Simulation summary

M-phase (P21/c) ZrO2 (-111) film with 6 layers of metal ions and vacuum on both sides, with 2 H2O taken up on each face, doped with 2 N for O and 1 O vacancy per 44 Å² cell, dopants in the outermost cation layer by r²SCAN+rVV10 (remark: not checked against measurements) -> N solution energy E_sol (NH3 as source, H2O as by-product) 1.182 eV per N
a single Ir adatom on Pt(111) under 3% of biaxial compression by RPBE (remark: not checked against measurements) -> Ea for hopping along the fast-diffusion direction 0.206 eV
amorphous SiO2 surface bearing 1.4 free OH groups per square nanometer, etch step (*O)3SiF + HF(g) + NH3(g) → (*O)2SiF2 + *OH + NH3(g) (HF breaking the Si-O back bond, with NH3 as the proton's relay), cleavage of the 1.65 Å bond of the Si initially coordinated by F at 1.58 Å and O at 1.63, 1.63 and 1.65 Å, cell area 1.45 nm² by HSE06-D3(BJ)//r²SCAN+rVV10 with a ωB97M-V cluster correction (remark: r2SCAN+rVV10 missed its lab check on barriers; a barrierless path may exist; a higher saddle may lie on the way; one patch of a glass that a learned potential made; one site of one small amorphous model; the saddle covers only a later part of the step; the surface is metastable, as it has a lower form) -> activation energy relative to the start of the reaction path 0.14 eV, transition-state energy relative to the separated reactants -1.27 eV, overall activation energy (maximum energy rise from any state to any later state, desorption included) 0.55 eV
hydroxylated monoclinic HfO2(-111), with 2.3 terminal OH, 2.3 bridging OH and 2.3 H2O per nm², Cl atom (no bond to the surface; accepting 3 H bonds from O) of reacted SiCl4 (split into Cl3Si (on Hf and O) and Cl (with no bond to the surface)), coverage 0.76 per nm² by r²SCAN on r²SCAN+rVV10 geometries (remark: other products may be lower) -> Q_Bader of Cl (ground state) -0.71 e, Cl Bader charge (core-hole state, incl. hole charge) 0.07 e, Bader electron gain ΔN of the adsorbate in response to core ionization (overestimates the transferred charge) 0.22
zinc-blende gallium monoarsenide (space group F-43m), gallium on the arsenic site, total magnetization (μB): 0 for q = 0, 1 for q = -1 by HSE06 (remark: the spin is unsure) -> (0/-1) acceptor level above the valence band 0.46 eV, (0/-1) acceptor level below the conduction band 0.89 eV
the aqueous cleavage of the Si-Cl bond of Si(SiH3)3-Cl (a cluster model of silicon after a halogen's etch) by NH3, 3 further explicit waters, etchant at 1 mol/L, associative path by r²SCAN-D4/SMD//B3LYP-D4 (remark: this method missed its lab check; no saddle was found, so a constrained structure stands in for it) -> Gibbs free energy of TS2 (Si–Cl bond cleavage) relative to the separated reactants at 25 °C 42.4 kJ mol⁻¹
rutile germanium(IV) oxide (space group P42/mnm), germanium-site rhodium, charge 0, spin 1/2, about D2h symmetry, nucleus: O with 2 Ge at 1.88 Å and 1 Rh at 1.93 Å, 1.93 Å from the atom with the most spin, mean of 2 alike by r²SCAN on HSE06 geometries (remark: in a test radical the isotropic part was over 25% off the all-electron value) -> Fermi contact hyperfine coupling a_iso of ¹⁷O -11.5 MHz, ¹⁷O anisotropic hfi parameter (A∥ − a)/2 -15.8 MHz
Cl_O in amorphous In-Ga oxide (In:Ga = 3:1), site: O, original bond lengths: O–Ga 1.84 and 1.98 Å, O–In 2.24 and 2.43 Å by HSE06 (remark: a learned potential made the glass; not checked against measurements; one site in one model; includes a lasting rearrangement of the glass) -> Fermi level, counted upwards from the conduction band minimum, at which the ion takes two electrons and parts into a neutral O vacancy and a distant ion (charge +1) 0.99 eV